DFT results

Task: estimate the revPBE result for HfTiS₄ (space group #115) (at 16 GPa).
Answer: average volume per atom 17.3 Å^3/atom

Q: What does r2SCAN+rVV10 give for FeBr₂ (space group #164) (on the lattice of FeCl2)?
A: The average DOS within approximately ±0.2 eV of the Fermi level is 0.605 states/eV per atom, the ⟨v_F⟩ is 1.987 10⁵ m/s, the near-E_F spin polarization is -100 % and the largest atomic spin magnetic moment is 3.532 μB.
As measured, unstrained FeBr2 (CdI2 type, P-3m1) has an ordered moment of 4.4 μB (for Fe, extrapolated to 0 K).

Task: estimate the DFT (PBE) result for LaBiAl2O6 (space group R32) (+1.5% biaxial strain in the (0001) plane).
Answer: electron band mass 0.33 m₀

Task: estimate the DFT (PBEsol) result for MgSnAs₂ (space group #160) (+3% uniaxial strain along [0001]).
Answer: average volume per atom 28.7 Å^3/atom

Task: estimate the DFT (PBE) result for LaScBi2O6 (space group R3).
Answer: lattice parameter along the a axis 6.039 Å, unit cell dimension c 15.16 Å, volumetric mass density 7.260 g/cm3 and mean nearest-neighbor separation 2.213 Å

Task: estimate the rSCAN result for Cu₂AlGaO₄ (space group #164) (remark: doubtful).
Answer: hole conductivity effective mass (directional harmonic mean) 4.180 m₀

Q: What does PBE+U give for BaNiInF₇ (space group #15)?
A: The largest atomic spin magnetic moment is 1.840 μB.

Q: What does PET-OMat-S (machine-learned potential) give for Ba (space group #225)?
A: The elastic stiffness c11 is 7.73 GPa, the elastic stiffness c12 is 7.57 GPa and the elastic stiffness c44 is 7.69 GPa.